Simulation summary

formula; space group; system; theory; remark; result
InAlO3 (indium aluminum oxide); R3c, rhombohedral; -; revPBE; doubtful: it includes the strain energy of another functional's geometry; ΔEf -2.0 eV/atom
2H-BaMnO3; P6_3/mmc, hexagonal; (10-10)-plane biaxial strain: +2%, cell clamped out of plane; SevenNet-0 (machine-learned potential); not the ground state; "E_strained − E_unstrained 6.769 meV per atom; average in-plane stress (tensile positive) 3.563 GPa"
Mo2SeTe3; -; sheet, +1% uniaxial strain in its plane, at right angles to a shortest lattice vector, other dimensions held; PBEsol; doubtful; ionization potential (IP) 4.9 eV
LiNbO3 (lithium niobium oxide); C2/m, monoclinic; under biaxial strain of +2% in the (001) plane; PBE; -; "distance from oxygen to the furthest atom in its first coordination sphere 2.133 Å; out-of-plane strain ε⊥ for the (001) orientation 1.521 %"